formula & symmetry & case & theory & remark & result \\
\hline
Fe3CrSb4(10-10) surface & P-3m1 & 10.2 Å slab & GGA-PBEsol & - & DOS near E_F (about ±0.2 eV) 1.062 states/eV per atom; spin polarization near E_F -42.34 %; maximum local spin moment 2.954 Bohr magnetons \\
CsLiHgF6 & P312 & - & LDA & - & DOS near E_F (about ±0.2 eV) 1.102 states/eV per atom \\
Pt5PdFe2 & I4/mmm & - & EAM (force field) & not the ground state & G_Hill 76.73 GPa; Young's modulus (Voigt–Reuss–Hill average) 210.3 GPa; frequency of the highest optical mode at Γ in the computed cell 225.5 cm^-1; mixing enthalpy with respect to Pm-3m FePd3 and Pm-3m FePt3 11.25 meV atom⁻¹; Voigt-Reuss-Hill Poisson ratio ν_VRH 0.370; isotropic aggregate V_P 4.567 km s⁻¹ \\
Zr2VMnGe2 & P-4m2 & (001) surface, 7.1 Å film & r²SCAN & doubtful & magnetic moment 0.27 μB/atom \\
AgW6(1 1 0) surface & C2/m & 8.1 Å slab & HSE & - & work function φ 3.95 eV \\
LaY2InO & P4/mmm & neutral O vacancy, 30-atom cell, from the pure elements & GGA-PBEsol & - & formation energy E_f 6.67 eV \\
Ga3Al2N2P3 & Cm & neutral Ga vacancy (site 2 of 3), 30-atom cell, from the pure elements & LDA & doubtful: it includes the strain energy of another functional's geometry & formation energy E_f 4.42 eV \\
Ti5Cu3 & Im-3m & - & LDA & - & formation energy from the elements -0.02 eV per atom \\
MgCdZnSe3 & P3m1 & Al substituting for Zn (site 2 of 2), 1 in 6 & r²SCAN & - & length of lattice vector a 4.204 Å; unit cell dimension c 20.56 Å; ⟨d⟩ from the doped site to its 4 NNs 2.455 Å; atomic volume change ΔΩ/Ω_0 1.284 % \\
MnTiSb(0 1 0) surface & Pnma & 5.7 Å slab & MACE-MPA-0 (machine-learned potential) & - & surface energy per unit area 1.30 J/m2 \\
Co6MoTi & Pmm2 & neutral Co vacancy defect (VCo) (site 3 of 4), supercell of 32 atoms & r²SCAN & doubtful & DOS near E_F (about ±0.4 eV) 0.839 states/eV per atom; spin polarization near E_F -42.12 %; total spin magnetic moment of the cell 27.25 Bohr magnetons; maximum local spin moment 1.726 Bohr magnetons \\
ordered Mg0.25Hg0.25Zn0.5Te & P3m1 & neutral Zn vacancy defect (VZn) (site 1 of 2), 32-atom host supercell, chemical potentials taken from the elemental phases & LDA & doubtful & formation energy E_f 1.93 eV \\